DFT results

Q: What does PBEsol give for the (11-20) surface of ilmenite-type ZnTiO3 (R-3) (10.1 Å film)?
A: The nearest-neighbor distance averaged over all atoms is 1.877 Å, the film thickness measured between the outermost atomic centers is 9.547 Å and the minimum interatomic distance is 1.745 Å.

Q: What does PBEsol give for a (010) thin film of SnBaS₂ (about 12 Å thick, with Pb for the outermost Ba)?
A: The nearest-neighbor distance averaged over all atoms is 2.641 Å, the geometric thickness (center to center of the outermost atoms) is 8.760 Å and the nearest-neighbor distance between a substituted site and the rest of the film is 2.667 Å.